crystal; system; theory; remark; result
aqueous-phase hydrolysis of the Sn-O linkage by water in the Sn(OH)3-OSn(OH)3 cluster representing SnO2; hydrolytic cleavage in neat water with 6 additional explicit waters; ωB97M-V/SMD//B3LYP-D4; "this method missed its lab check; a structure keeps a stray imaginary mode; includes the metal's uptake of water; the metal may hold too few waters; forms with a further bridge, which can be much lower, were left out"; ΔG(separated reactants → reactant complex) at 25 °C -119.7 kJ mol⁻¹
aqueous cleavage of the Si-As bond of SiH2(OH)-AsH2 (a cluster model of arsenic-doped silicon) by water (helped by NH3); associative pathway, 3 additional explicit waters, etchant concentration 1 mol/L; PBE0-D3(BJ)/SMD//B3LYP-D4; this method missed its lab check; "ΔG(separated reactants → reactant complex) at 25 °C 9.0 kJ mol⁻¹; activation free energy ΔG‡ from the isolated reactants to TS1 at 25 °C (H transfer with formation of the Si-O bond) 48.4 kJ mol⁻¹; G_rel of the 1st intermediate (adduct, T = 25 °C, referenced to separated reactants) 32.5 kJ mol⁻¹; ΔG‡(TS2) with respect to the separated reactants for Si–As bond scission at 25 °C 35.8 kJ mol⁻¹; relative free energy of the bond-cleaved second intermediate bearing a new group on its center (25 °C, sum of isolated reactants set to zero) 3.9 kJ mol⁻¹; Gibbs free energy of TS3 (H transfer) relative to the separated reactants at 25 °C 14.3 kJ mol⁻¹"